Relaxed structures from a DFT study of these cases:
- the reaction Fe(CH3CN)* + CH3CN(g) → Fe(CH3CN)2* at a top Fe atom (originally bonded to 5 Cl) on FeCl2(10-14)
- the reaction Fe(CH3CN)2* + 2 Cl* → Fe vacancy + FeCl2(CH3CN)2(g) at a top Fe atom (originally bonded to 5 Cl) on FeCl2(10-14)
- the reaction Fe* + 2 Cl* → Fe vacancy + FeCl2(g) at a top Fe atom (originally bonded to 5 Cl) on FeCl2(10-14)
- the reaction Fe* + 2 Cl* + 2 CH3CN(g) → Fe vacancy + FeCl2(CH3CN)2(g) at a top Fe atom (originally bonded to 5 Cl) on FeCl2(10-14)
- the etch reaction FeCl2(s) + 2 CH3CN(g) → FeCl2(CH3CN)2(g) of bulk FeCl2 (C2/m)
- a top Fe atom (originally bonded to 5 Cl) carrying 1 CH3CN on FeCl2(10-14)
- a top Fe atom (originally bonded to 5 Cl) carrying 2 CH3CN on FeCl2(10-14)

They can include metastable forms and reference structures, such as a clean host or a free molecule. Learned potentials proposed many of the starting structures, and made any amorphous part.

A slab (4 C, 48 Cl, 24 Fe, 6 H and 2 N atoms, net moment 96 μB), relaxed in r2SCAN+rVV10 with the first 18 atoms held:
84
Lattice="12.7054 0 0 4.7494 11.7843 0 0 0 27.5" pbc="T T F"
Cl 12.694 0.236 6
Cl 2.897 2.197 6.006
Cl 5.807 4.163 6.002
Cl 8.714 6.128 6.001
Cl 11.624 8.093 6
Cl 14.535 10.052 6.007
Cl 7.803 0.85 6.391
Cl 10.709 2.814 6.392
Cl 13.62 4.779 6.391
Cl 3.822 6.742 6.392
Cl 6.731 8.708 6.392
Cl 9.64 10.672 6.392
Fe 10.369 0.434 6.54
Fe 13.275 2.403 6.539
Fe 3.48 4.364 6.538
Fe 6.388 6.33 6.539
Fe 9.296 8.295 6.538
Fe 12.207 10.258 6.539
Fe 7.808 0.938 8.841
Fe 10.712 2.909 8.839
Fe 13.629 4.882 8.846
Cl 10.195 0.471 8.924
Cl 5.414 1.408 8.922
Cl 13.087 2.439 8.926
Cl 8.327 3.36 8.912
Cl 3.303 4.413 8.919
Cl 11.233 5.332 8.891
Cl 6.198 6.368 8.921
Fe 3.816 6.865 8.864
Cl 14.13 7.3 8.901
Cl 9.106 8.332 8.919
Fe 6.712 8.811 8.908
Cl 4.346 9.265 8.949
Cl 12.003 10.294 8.92
Fe 9.612 10.775 8.859
Cl 7.245 11.213 8.968
Cl 7.791 1.016 11.328
Cl 13.618 4.936 11.329
Cl 8.75 5.857 11.332
Fe 5.384 1.449 11.418
Cl 3.017 1.948 11.376
Cl 10.677 2.986 11.361
Fe 8.277 3.418 11.417
Cl 5.921 3.914 11.417
Fe 11.204 5.367 11.371
Cl 3.81 6.928 11.358
Fe 14.085 7.323 11.402
Cl 11.616 7.756 11.388
Cl 6.736 8.852 11.419
Cl 14.517 9.703 11.369
Cl 9.61 10.839 11.363
Fe 4.313 9.338 11.501
Fe 7.184 11.285 11.533
Cl 4.846 11.642 11.507
Fe 8.715 5.852 13.638
Fe 3.021 1.897 13.745
Fe 14.545 9.693 13.742
Fe 5.876 3.911 13.804
Cl 11.129 5.34 13.845
Fe 11.624 7.798 13.773
Cl 5.546 1.503 13.876
Cl 8.332 3.448 13.895
Cl 13.973 7.205 13.873
Cl 10.083 0.317 14.044
Cl 13.38 2.52 14.035
Cl 4.074 9.16 13.95
Cl 7.448 11.409 13.969
Cl 9.371 8.017 14.417
Cl 3.619 4.028 14.514
Cl 6.497 6.06 14.509
Cl 12.338 9.934 14.498
Fe 11.892 1.182 15.047
H 6.177 8.825 15.81
N 4.87 11.615 16.188
N 11.001 2.535 16.263
C 5.536 10.698 16.397
C 10.41 3.453 16.628
H 8.661 4.566 16.641
C 6.366 9.544 16.612
H 7.414 9.842 16.566
H 10.162 5.51 16.709
C 9.667 4.605 17.066
H 6.146 9.087 17.576
H 9.601 4.629 18.154

A slab (4 C, 48 Cl, 24 Fe, 6 H and 2 N atoms, net moment 96 μB), relaxed in r2SCAN+rVV10 with the first 18 atoms held:
84
Lattice="12.7054 0 0 4.7494 11.7843 0 0 0 27.5" pbc="T T F"
Cl 12.694 0.236 6
Cl 2.897 2.197 6.006
Cl 5.807 4.163 6.002
Cl 8.714 6.128 6.001
Cl 11.624 8.093 6
Cl 14.535 10.052 6.007
Cl 7.803 0.85 6.391
Cl 10.709 2.814 6.392
Cl 13.62 4.779 6.391
Cl 3.822 6.742 6.392
Cl 6.731 8.708 6.392
Cl 9.64 10.672 6.392
Fe 10.369 0.434 6.54
Fe 13.275 2.403 6.539
Fe 3.48 4.364 6.538
Fe 6.388 6.33 6.539
Fe 9.296 8.295 6.538
Fe 12.207 10.258 6.539
Fe 7.811 0.953 8.841
Fe 13.617 4.887 8.847
Cl 10.189 0.478 8.923
Cl 5.42 1.407 8.928
Cl 13.087 2.444 8.922
Fe 10.711 2.922 8.857
Cl 8.325 3.373 8.889
Cl 3.292 4.418 8.917
Cl 11.223 5.344 8.885
Cl 6.194 6.369 8.921
Fe 3.813 6.866 8.861
Cl 14.124 7.304 8.898
Cl 9.108 8.324 8.92
Fe 6.713 8.811 8.907
Cl 4.343 9.266 8.941
Cl 12.005 10.304 8.923
Fe 9.609 10.764 8.86
Cl 7.246 11.21 8.959
Cl 7.811 1.018 11.336
Cl 13.6 4.943 11.335
Fe 5.357 1.439 11.415
Cl 2.975 1.938 11.353
Cl 10.698 2.982 11.353
Fe 8.244 3.376 11.379
Cl 5.839 3.89 11.375
Fe 11.173 5.344 11.355
Cl 8.703 5.772 11.368
Cl 3.802 6.93 11.354
Fe 14.076 7.321 11.393
Cl 11.594 7.741 11.392
Cl 6.737 8.851 11.411
Cl 14.514 9.702 11.364
Cl 9.6 10.824 11.361
Fe 4.316 9.339 11.487
Fe 7.184 11.297 11.532
Cl 4.843 11.641 11.501
Fe 3.076 1.907 13.719
Fe 5.955 3.935 13.72
Fe 8.74 5.97 13.731
Fe 14.594 9.741 13.733
Cl 5.545 1.466 13.821
Fe 11.677 7.874 13.767
Cl 8.299 3.452 13.895
Cl 11.091 5.384 13.864
Cl 13.98 7.228 13.874
Cl 4.103 9.161 13.941
Cl 10.158 0.362 14.002
Cl 7.425 11.43 13.97
Cl 13.457 2.593 14.116
Cl 3.711 4.09 14.394
Cl 6.563 6.14 14.515
Cl 9.454 8.123 14.477
Cl 12.399 10.007 14.492
Fe 11.942 1.225 15.048
H 7.205 9.587 16.127
N 4.864 11.628 16.196
N 11.016 2.556 16.263
H 5.719 8.636 16.25
C 5.48 10.681 16.426
C 10.429 3.473 16.637
H 10.141 5.524 16.651
C 6.255 9.495 16.661
H 8.661 4.552 16.757
C 9.698 4.627 17.089
H 6.436 9.352 17.726
H 9.73 4.7 18.177

A slab (4 C, 48 Cl, 24 Fe, 6 H and 2 N atoms, net moment 96 μB), relaxed in r2SCAN+rVV10 with the first 18 atoms held:
84
Lattice="12.7054 0 0 4.7494 11.7843 0 0 0 27.5" pbc="T T F"
Cl 12.694 0.236 6
Cl 2.897 2.197 6.006
Cl 5.807 4.163 6.002
Cl 8.714 6.128 6.001
Cl 11.624 8.093 6
Cl 14.535 10.052 6.007
Cl 7.803 0.85 6.391
Cl 10.709 2.814 6.392
Cl 13.62 4.779 6.391
Cl 3.822 6.742 6.392
Cl 6.731 8.708 6.392
Cl 9.64 10.672 6.392
Fe 10.369 0.434 6.54
Fe 13.275 2.403 6.539
Fe 3.48 4.364 6.538
Fe 6.388 6.33 6.539
Fe 9.296 8.295 6.538
Fe 12.207 10.258 6.539
Fe 7.812 0.952 8.839
Fe 13.614 4.887 8.849
Cl 10.19 0.479 8.923
Cl 5.418 1.408 8.925
Cl 13.085 2.444 8.922
Fe 10.708 2.923 8.858
Cl 8.323 3.373 8.886
Cl 3.29 4.419 8.917
Cl 11.221 5.345 8.887
Cl 6.194 6.369 8.921
Fe 3.812 6.867 8.862
Cl 14.122 7.306 8.897
Cl 9.108 8.325 8.921
Fe 6.713 8.809 8.906
Cl 4.343 9.265 8.941
Cl 12.004 10.305 8.922
Fe 9.606 10.767 8.859
Cl 7.245 11.21 8.957
Cl 7.811 1.017 11.332
Cl 13.597 4.942 11.336
Fe 5.357 1.441 11.41
Cl 2.972 1.94 11.354
Cl 10.695 2.984 11.355
Fe 8.238 3.374 11.372
Cl 5.834 3.89 11.376
Fe 11.171 5.345 11.359
Cl 8.702 5.772 11.365
Cl 3.802 6.931 11.354
Fe 14.073 7.323 11.388
Cl 11.593 7.741 11.394
Cl 6.736 8.853 11.411
Cl 14.513 9.704 11.367
Cl 9.597 10.826 11.361
Fe 4.315 9.338 11.488
Fe 7.184 11.3 11.531
Cl 4.841 11.641 11.502
Fe 3.072 1.904 13.719
Fe 5.953 3.931 13.726
Fe 8.739 5.985 13.726
Fe 14.599 9.737 13.737
Cl 5.541 1.46 13.813
Fe 11.678 7.884 13.77
Cl 8.295 3.449 13.886
Cl 11.083 5.391 13.876
Cl 13.98 7.227 13.87
Cl 4.107 9.16 13.943
Cl 10.159 0.361 13.993
Cl 7.418 11.43 13.97
Cl 13.457 2.603 14.116
Cl 3.715 4.086 14.404
Cl 9.446 8.149 14.442
Cl 6.57 6.138 14.527
Cl 12.41 10.003 14.519
Fe 11.941 1.23 15.039
H 7.21 9.604 16.155
N 4.861 11.637 16.194
N 11.003 2.554 16.254
H 5.726 8.649 16.252
C 5.477 10.692 16.43
C 10.391 3.454 16.627
H 8.627 4.544 16.636
H 10.114 5.505 16.749
C 6.252 9.508 16.673
C 9.625 4.585 17.078
H 6.416 9.362 17.741
H 9.543 4.585 18.166

A molecule (4 C, 2 Cl, 1 Fe, 6 H and 2 N atoms, net moment 4 μB), relaxed in r2SCAN+rVV10:
15
pbc="F F F"
Fe -1.088 0.209 1.341
Cl -0.735 -1.093 3.067
Cl -2.634 1.739 1.087
N 0.674 1.117 0.945
C 1.645 1.735 0.889
C 2.854 2.518 0.84
H 3.46 2.315 1.724
H 2.602 3.579 0.823
H 3.433 2.276 -0.051
N -1.229 -1.01 -0.266
C -1.478 -1.766 -1.098
C -1.81 -2.718 -2.129
H -2.871 -2.648 -2.369
H -1.227 -2.526 -3.03
H -1.596 -3.727 -1.775
